## the second transition state in the aqueous cleavage of the Si-H bond of SiH(SiH3)2-H (a cluster model of silicon) by F⁻ with NH4⁺, 3 further explicit waters, etchant at 1 mol/L, its parts already together, associative path; at this point: Si-H breaks and H transfer
ωB97M-V/SMD//B3LYP-D4 results
Si-H WBO (bond to leaving group): 0.25
net atomic charge of the silicon centre from intrinsic atomic orbitals: 0.59 e
partial charge on the leaving hydrogen from intrinsic atomic orbital analysis: -0.23 e

## amorphous SiO2 surface bearing 4.1 OH groups per nm², reaction [C4H10O2Si]H* + Hf(NMe2)4 → [C4H10O2Si]Hf(NMe2)3* + HNMe2 (Hf(NMe2)4 = tetrakis(dimethylamido)hafnium) at a full inhibitor layer of butyltrihydroxysilane (bound by Si(nBu)(OH)3 + H* → SiC4H11O2* + H2O; 2.8 per nm²), 1.45 nm² cell, gas at 10 Pa
transition-state theory on HSE06-D3(BJ)//r²SCAN+rVV10 results
remark: not checked against measurements; an upper limit; one patch of a glass that a learned potential made; the slab has a lower form; with estimated vibrations
Arrhenius desorption energy E_des of the gaseous product, T = 250 °C: 0.45 eV
log10(k_des/s⁻¹) of the gaseous product at 250 °C: 12.5
log10 of the reaction probability per surface collision at 250 °C: 0.0

## monoclinic (P21/c) HfO2 with Ca on 3.12% of the cation sites and compensating vacancies on 1.56% of the O sites, clamped to the polar phase's (001) plane at +3% biaxial strain, in its own lowest orientation, one quasi-random Hf31CaO63 cell
r²SCAN+rVV10 results
mean atomic charge of Ca from Bader analysis: 1.57 e
mean atomic charge of Hf from Bader analysis: 2.72 e
mean atomic charge of O from Bader analysis: -1.36 e

## H at an O vacancy site in amorphous In Ga oxide with In and Ga in the atomic ratio 1:5, mean over sites
HSE06 hybrid DFT results
remark: a learned potential made the glass; not checked against measurements; the RPA puts such levels lower in energy; some of its traps are shallow in r2SCAN, and may ionise in a larger cell
(+1/-1) level's depth below the conduction band minimum: -0.35 eV
E_c − E(+1/-1), both charge states taken after any downhill hop: -0.46 eV